First-principles data

copper (Fm-3m), (100) cleavage through a layer of substitutional Sb on Cu sites, 3.92 Sb per nm² or 1 per 4 primitive cells of the plane, neutral cell, cut between atomic planes 1.79 Å apart / PBEsol on rescaled r²SCAN geometries (remark: the same calculation in r2SCAN missed its lab check) / change in relaxed ideal work of fracture per Sb atom (energy at the new surface minus that in the bulk, negative if embrittling): -1.81 eV / relative change in relaxed W_sep vs. the pure crystal: -31.4 %